Computed values

| Crystal | Symmetry | Case | Theory | Remark | Initial-state F 1s binding-energy shift from the perfect crystal (one atom 0.5 Å from the defect's centre) [eV] | Initial-state F 1s binding-energy shift from the perfect crystal (one atom 1.8 Å from the defect's centre) [eV] | Initial-state F 1s binding-energy shift from the perfect crystal (mean over 3 atoms 2.3 Å from the defect's centre) [eV] | Initial-state Ca 2p binding-energy shift from the perfect crystal (mean over 3 atoms 2.6 Å from the defect's centre) [eV] | Initial-state F 1s binding-energy shift from the perfect crystal (mean over 3 atoms 2.7 Å from the defect's centre) [eV] | Initial-state F 1s binding-energy shift from the perfect crystal (one atom 2.9 Å from the defect's centre) [eV] |
|---|---|---|---|---|---|---|---|---|---|---|
| calcium fluoride (CaF$_2$) | Fm$\bar{3}$m, no. 225 | H$_{\mathrm{i}}$–F$_{\mathrm{i}}$ pair, charge 0 | r²SCAN | such values missed their lab check, which had only other elements | 1.47 | 1.13 | -0.06 | 0.27 | -0.05 | -0.09 |